Na_i in amorphous WO₃, charge state q = +1, arithmetic mean over cells by DFT-r2SCAN (remark: a learned potential made the glass) => Bader charge of Na (at the transition state of migration) 0.95 e, net spin moment (at the transition state of migration) 0 μB, distance from Na to its nearest atom (at the transition state of migration) 2.25 Å, strain energy of the glass (at the transition state of migration) 0.20 eV
one Na atom on free-standing graphene with a single C vacancy, at 6% biaxial tension, where it lands by r2SCAN+rVV10 => Bader charge of Na 0.88 e, Hirshfeld moment of Na 0.05 μB, net spin moment 3 μB, shortest Na-C distance 2.47 Å
single Na atom on unsupported 1H-phase MoS₂ monolayer with a Mo vacancy and three of the S atoms bonded to it also missing, cut from the upper face, as-landed position, atom supplied from below by r2SCAN+rVV10 => Bader charge of Na 0.89 e, Hirshfeld moment of Na 0.02 μB, net spin moment 1 μB, shortest Na-S distance 2.86 Å, shortest Na-Mo distance 3.36 Å
Na_i in amorphous Na₂Si₂O₅, charge state q = +1, arithmetic mean over cells by DFT-r2SCAN (remark: a learned potential made the glass) => Bader charge of Na (at the start of migration) 0.91 e, net spin moment (at the start of migration) 0 μB, distance from Na to its nearest atom (at the start of migration) 2.33 Å, strain energy of the glass (at the start of migration) 1.29 eV
one Na atom on substrate-free monolayer 1H-TaS₂ with an isolated O_S point defect in the top S sublayer, adatom arriving from the upper side, at its relaxed position by rev-vdW-DF2 => Bader charge of Na 0.90 e, Hirshfeld moment of Na 0.00 μB, net spin moment 0 μB, shortest Na-O distance 2.26 Å, shortest Na-S distance 2.87 Å, shortest Na-Ta distance 3.52 Å
cobalt disilicide (space group No. 225), diffusion of interstitial Na by DFT-r2SCAN => Bader charge of Na (in the lowest state) 0.73 e, magnetic moment of Na (in the lowest state) 0.0 μB, relaxation volume (in the lowest state) 12.8 Å³, shortest Na-Si distance (in the lowest state) 2.47 Å, shortest Na-Co distance (in the lowest state) 2.65 Å
interstitial Na in amorphous SiOCN containing 11% H, charge state +1, averaged over the lowest-energy site in each cell by DFT-r2SCAN (remark: the glass is a bond-switching model) => Bader charge of Na 0.92 e, net spin moment 0 μB
Na adatom on a free-standing 1H-MoSe₂ monolayer containing a single top-layer Se vacancy, adatom arriving from the upper side, at its relaxed position by r2SCAN+rVV10 => Bader charge of Na 0.87 e, Hirshfeld moment of Na 0.01 μB, net spin moment 1 μB, shortest Na-Mo distance 3.30 Å
Na_i in amorphous TiSi₂O₆, charge state +1, averaged over the lowest-energy site in each cell by DFT-r2SCAN (remark: a learned potential made the glass) => Bader charge of Na 0.92 e, net spin moment 0 μB
c-indium oxide, Na substitutional on In, charge 0, on the In site with 6 O at 2.13 to 2.23 Å, atom: Na with 6 O at 2.22 to 2.31 Å, part of the defect by DFT-r2SCAN => Bader charge of Na (ground state) 0.85 e
Na_i in amorphous TaN, relaxation started from the biggest holes in the network, averaged over sites by DFT-r2SCAN (remark: a learned potential made the glass) => Bader charge of Na (at rest) 0.81 e, Bader volume of Na (at rest) 6.9 Å³, magnetic moment of Na (at rest) 0.0 μB, distance from Na to its nearest atom (at rest) 2.24 Å
an extra Na atom in amorphous Y2O3, charge +1, mean over cells by DFT-r2SCAN (remark: a learned potential made the glass) => Bader charge of Na (at the start of migration) 0.85 e, net spin moment (at the start of migration) 0 μB, distance from Na to its nearest atom (at the start of migration) 2.17 Å, strain energy of the glass (at the start of migration) 0.15 eV
Na_i in amorphous MgSiO₃, charge state +1, averaged over the lowest-energy site in each cell by DFT-r2SCAN (remark: a learned potential made the glass) => Bader charge of Na 0.90 e, net spin moment 0 μB
single Na interstitial in bond-switching amorphous SiO₂ of ordinary density, charge state q = +1, arithmetic mean over cells by DFT-r2SCAN (remark: the glass is a bond-switching model) => Bader charge of Na (at the start of migration) 0.93 e, net spin moment (at the start of migration) 0 μB, distance from Na to its nearest atom (at the start of migration) 2.40 Å, strain energy of the glass (at the start of migration) 0.34 eV
gallium nitride (space group No. 186), Na interstitial at the (0001) I1 stacking fault, defect charge of +1 by DFT-r2SCAN => Bader charge of Na (on the lowest site in the fault) 0.77 e, distance from Na to its nearest atom (on the lowest site in the fault) 2.02 Å, Bader charge of Na (far from the fault) 0.79 e, distance from Na to its nearest atom (far from the fault) 2.131 Å